First-principles data

hydroxylated (101) face of α-cristobalite (SiO2) bearing 4.9 Q³ silanols per nm², etch step (*O)3Si(CH3) + Cl(g) → (*O)3Si(CH2•) + HCl(g) (Cl• taking H), 1.63 nm² cell by rev-vdW-DF2//r2SCAN+rVV10 (remark: r2SCAN+rVV10 missed its lab check on barriers; semilocal DFT tends to lower or remove radicals' barriers) -> reaction barrier measured from the adsorbed initial state 0.12 eV, max(E_later − E_earlier) over all pairs of states on the reaction pathway, desorption included 0.50 eV